Simulation summary

We ran r2SCAN on LiLa2MnSe5 in Cmc21 and found that its avg. Bader vol. (Li) is 3.8 Å^3, its avg. Bader vol. (La) is 21.4 Å^3, its avg. Bader vol. (Mn) is 12.4 Å^3 and its avg. Bader vol. (Se) is 31.0 Å^3.